First-principles data

## tetragonal Y$_5$CuIn$_4$(1 1 0) surface (P4/mmm, No. 123), 4.9 Å film
DFT (r2SCAN) results
density of states within about 0.2 eV of the Fermi level: 0.884 states/eV per atom

## trigonal MgLaNi$_2$As$_2$(11$\bar{2}$0) surface (P$\bar{3}$m1, No. 164), 8.2 Å film
r2SCAN+rVV10 results
density of states within about 0.2 eV of the Fermi level: 0.614 states/eV per atom

## tetragonal Ti$_2$Co (I4/mcm, No. 140)
hybrid DFT (HSE06) results
density of states within about 0.2 eV of the Fermi level: 0.764 states/eV per atom

## orthorhombic WAlO$_4$(1 0 0) surface (Cmmm, No. 65), 9.5 Å film
r2SCAN+SOC results
density of states within about 0.2 eV of the Fermi level: 0.288 states/eV per atom

## monoclinic Hf$_2$Mo$_2$C$_3$(1 1 0) surface (C2/m, No. 12), 9.0 Å film
r2SCAN+rVV10 results
density of states within about 0.2 eV of the Fermi level: 0.423 states/eV per atom

## RaCrS$_2$, (001) slab, about 9 Å thick (on the ordered crystal's own axes), with O for the outermost S
hybrid DFT (HSE06) results
density of states within about 0.2 eV of the Fermi level: 0.077 states/eV per atom
spin polarisation near the Fermi level: 97.60 %
largest spin moment on one atom: 2.882 μB

## Hf2Zr7 (P-62m), (10-10) surface, 14.9 Å film
HSE12s results
density of states within about 0.2 eV of the Fermi level: 1.104 states/eV per atom

## Mg$_3$RhAg$_2$, (101) slab, about 9 Å thick (on the ordered crystal's own axes), with Zn for the outermost Ag
DFT (r2SCAN) results
remark: doubtful
density of states within about 0.2 eV of the Fermi level: 0.395 states/eV per atom

## AuIn$_3$, (100) slab, about 10 Å thick, with Sn for the outermost In
hybrid DFT (HSE06) results
density of states within about 0.2 eV of the Fermi level: 0.400 states/eV per atom

## Sc4Pt2Ag (R-3m), (10-11) surface, 7.9 Å film
DFT-PBEsol results
density of states within about 0.2 eV of the Fermi level: 1.073 states/eV per atom

## tetragonal MoNi$_4$(1 0 1) surface (I4/m, No. 87), 11.9 Å film
r2SCAN+SOC results
density of states within about 0.2 eV of the Fermi level: 0.965 states/eV per atom

## IrPd$_2$Sn$_4$, (10$\bar{1}$1) slab, about 11 Å thick (on the ordered crystal's own axes), with Ge for the outermost Sn
hybrid DFT (HSE06) results
density of states within about 0.2 eV of the Fermi level: 0.313 states/eV per atom

## ZrNiGe (Pnma), (001) surface, 14.6 Å film
MS-PBEl results
density of states within about 0.2 eV of the Fermi level: 0.538 states/eV per atom

## tetragonal HfZrAg(1 1 0) surface (I4mm, No. 107), 4.5 Å film
rev-vdW-DF2 results
density of states within about 0.2 eV of the Fermi level: 1.470 states/eV per atom

## tetragonal SrMg$_3$La$_2$ (P4/mmm, No. 123)
MS1 results
density of states within about 0.2 eV of the Fermi level: 0.854 states/eV per atom

## cubic tantalum monoxide (Pm$\bar{3}$m, No. 221)
AM05 results
density of states within about 0.2 eV of the Fermi level: 0.305 states/eV per atom

## hexagonal Nb$_2$CuZn$_3$(10$\bar{1}$0) surface (P6$_3$/mmc, No. 194), 13.0 Å film
hybrid DFT (HSE06) results
density of states within about 0.2 eV of the Fermi level: 0.404 states/eV per atom

## SrAuBi$_2$, (100) slab, about 7 Å thick (on the ordered crystal's own axes), with Ba for the outermost Sr
hybrid DFT (HSE06) results
remark: doubtful
density of states within about 0.2 eV of the Fermi level: 0.529 states/eV per atom

## tetragonal Cu$_4$Al(1 0 0) surface (I4/m, No. 87), 8.6 Å film
DFT (r2SCAN) results
density of states within about 0.2 eV of the Fermi level: 0.253 states/eV per atom

## tetragonal Ru$_3$CoAl$_4$(1 0 0) surface (I4/mmm, No. 139), 8.3 Å film
DFT-PBEsol results
density of states within about 0.2 eV of the Fermi level: 0.942 states/eV per atom

## CaPdIn$_2$, (001) slab, about 8 Å thick, with Sn for the outermost In
r2SCAN-L results
density of states within about 0.2 eV of the Fermi level: 0.713 states/eV per atom

## tetragonal TaNb$_2$Mn$_3$ (P4/mmm, No. 123)
hybrid DFT (HSE06) results
density of states within about 0.2 eV of the Fermi level: 0.208 states/eV per atom

## monoclinic ZrTi$_2$Nb$_6$(1 0 0) surface (C2/m, No. 12), 9.6 Å film
hybrid DFT (HSE06) results
density of states within about 0.2 eV of the Fermi level: 0.961 states/eV per atom

## monoclinic YNiZn$_3$(0 1 0) surface (P2$_1$/m, No. 11), 4.0 Å film
hybrid DFT (HSE06) results
density of states within about 0.2 eV of the Fermi level: 0.426 states/eV per atom